Simulation summary

* PdO2 (palladium dioxide) [Pa-3, no. 205], (111) surface plane: r²SCAN+rVV10 surface energy 1.59 J/m^2
* (100)-oriented Ta2SiO6 surface [P42/mnm, no. 136]: DFT (r2SCAN) surface energy 1.69 J/m^2
* (011)-oriented CdAgCsTe2 surface [Pnma, no. 62]: r²SCAN+rVV10 surface energy 0.41 J/m^2
* (11-21)-oriented NaGeN surface [P63mc, no. 186]: DFT (r2SCAN) (remark: may be polar) surface energy 0.85 J/m^2
* (104)-oriented CuNb3 surface [P4/nmm, no. 129]: DFT (r2SCAN) surface energy 2.22 J/m^2
* (20-1)-oriented LiCs2AsO3 surface [P21/m, no. 11]: DFT (r2SCAN) surface energy 0.18 J/m^2
* (203)-oriented PtPd2 surface [Pnma, no. 62]: r²SCAN+rVV10 surface energy 1.98 J/m^2
* (001)-oriented CuTaSi surface [Pnma, no. 62]: DFT (r2SCAN) surface energy 2.48 J/m^2
* (112)-oriented Al9Co2Sr surface [I41/amd, no. 141], nonmagnetic calculation: DFT (r2SCAN) surface energy 1.08 J/m^2
* (221)-oriented SnFe3 surface [Pm-3m, no. 221]: DFT (r2SCAN) surface energy 1.53 J/m^2
* (100)-oriented N4H16NbW4O15 surface [P-4, no. 81]: DFT (r2SCAN) surface energy 0.57 J/m^2
* (001)-oriented HfGeS4 surface [C2/m, no. 12]: DFT (r2SCAN) surface energy 0.03 J/m^2
* (211)-oriented SnBeCu2Te4 surface [I-4, no. 82]: r²SCAN+rVV10 (remark: may be polar) surface energy 0.58 J/m^2
* (001)-oriented Sc2YP2S surface [Immm, no. 71]: DFT (PBEsol) surface energy 0.78 J/m^2
* (100)-oriented Sb4O4BrF3 surface [Pm, no. 6]: r²SCAN+rVV10 surface energy 0.23 J/m^2
* Ca4Tm2Pb2CO [P4/mmm], (201) surface: DFT (r2SCAN) surface energy 1.17 J/m^2
* In3AlO6 [R-3], (21-34) surface: DFT (r2SCAN) surface energy 1.37 J/m^2
* (10-12)-oriented Ti4SiC3 MAX phase surface: DFT (r2SCAN) surface energy 2.48 J/m^2
* (221)-oriented HgNi surface [Pm-3m, no. 221], nonmagnetic calculation: DFT (r2SCAN) surface energy 1.12 J/m^2
* Mg4Zr15O34 [P-1], (111) surface: DFT (r2SCAN) (remark: perhaps lowered by a distortion) surface energy 1.36 J/m^2
* (10-1)-oriented MoCsOBr2F3 surface [C2/m, no. 12]: r²SCAN+rVV10 (remark: perhaps lowered by a distortion) surface energy 0.15 J/m^2
* (001)-oriented WTe5 surface [Cmcm, no. 63]: r²SCAN+rVV10 surface energy 0.14 J/m^2
* (110)-oriented Be4Ac3NdO10 surface [P1, no. 1]: DFT (r2SCAN) surface energy 1.13 J/m^2
* LiYH4 [I41/a], (101) surface: DFT (r2SCAN) (remark: perhaps lowered by a distortion) surface energy 0.62 J/m^2